Computed values

At the r2SCAN+rVV10 level, the etch step (*O)2SiF2 + MeOH(g) → (*O)SiF2(OCH3) + *OH (MeOH breaking the Si-O back bond; once the site has reacted with 1 HF) on amorphous SiO2 with a surface OH density of 4.1 nm⁻² (1.45 nm² slab cell, reaction at the Si with starting bonds of 1.57 and 1.58 Å to F and 1.59 and 1.61 Å to O, of which the 1.61 Å one is cleaved) (remark: one patch of a glass that a learned potential made; one site of one small amorphous model; the surface is metastable, as it has a lower form) shows a slab HOMO energy vs. vacuum before the reaction step of -8.03 eV, a lowest unoccupied level of the slab relative to the vacuum level before reaction of -1.70 eV and a Δμz per cell (TS − initial surface, z pointing out of the surface) of 0.11 e Å. At the rev-vdW-DF2 level, the reaction Rh(CH2CHCH2)* → Rh(CH2CHCH)* + H* on Si-terminated MnP-type RhSi(011) (axes b < a < c) (remark: this method missed its lab check; the barrier may be too low, as DFT didn't follow the whole path) shows an energy barrier for the surface reaction from the adsorbed initial state of 1.20 eV. According to LAK, O_i in a supercell of amorphous Al2O3 between TiN(001) electrode slabs (distance 7.4 Å to the electrode's outermost atomic plane, interface 1, in the a-Al2O3 layer, 8.6×10¹³ cm⁻²) (remark: one site in one model; includes another atom's leaving its site; includes a wider rearrangement of the stack; a lone defect's would differ; only one void was searched; not checked against measurements) has a formation energy with the electron reservoir at the electrode Fermi level and O2 molecules as the atomic reservoir of -5.78 eV. According to r2SCAN-D4//ωB97X-D3(BJ), the gas-phase oxidative addition IrCp(CO) + H2O → IrHCp(OH)(CO) (remark: the same calculation in ωB97M-V missed its lab check on activation energies; strong spin-orbit coupling is left out) has a ΔH‡ (298 K, singlet path, vs. separated reactants) of -41.4 kJ mol⁻¹. At the DFT (PBEsol) level, Rh self-diffusion along the coherent interface of Rh(111) with Ru(0001) (1:1 interface supercell, azimuthal rotation 0°, misfit strain of -0.6% and -0.6% taken up by Ru) (remark: the same calculation in r2SCAN missed its lab check; an idealized interface) shows an Em of the Rh vacancy along [-101] of 1.98 eV, an Em of the Rh vacancy along [1-21] of 1.98 eV, a migration energy of the Rh self-interstitial atom (SIA) in the [-101] direction of 0.11 eV and a migration energy of the Rh self-interstitial atom (SIA) in the [1-21] direction of 0.11 eV. At the DFT (PBEsol) level, niobium incorporated on the aluminum sublattice in khatyrkite (copper dialuminide) (remark: not checked against measurements) shows a relaxation volume of 0.1 Å^3, a slope of the defect formation energy versus biaxial strain in the (001) plane (tensile positive) of 17 meV/% and a dE_f/dε (uniaxial stress ∥ [100], tensile ε > 0) of 6 meV/%. According to r2SCAN+rVV10, wurtzite AlN with Gd on 16.7% of the cation sites ((0001) film at +1% biaxial strain, one quasi-random Al40Gd8N48 cell, single domain) (remark: not checked against measurements) has a stiffness tensor element c11 of 301 GPa, a stiffness tensor element c12 of 126 GPa, a stiffness tensor element c13 of 112 GPa, a stiffness tensor element c33 of 286 GPa and a stiffness tensor element c44 of 96 GPa. At the PBE0-D3(BJ) level, the gas-phase reaction Ga(NEt2)3 + H2S → Ga(NEt2)2(SH) + HNEt2 (remark: not checked against measurements) shows a molar enthalpy of reaction, Δ_rH_m, at 298 K of -67.2 kJ mol⁻¹ and a ΔS of reaction at T = 298 K and p = 1 bar of 38 J/(mol K).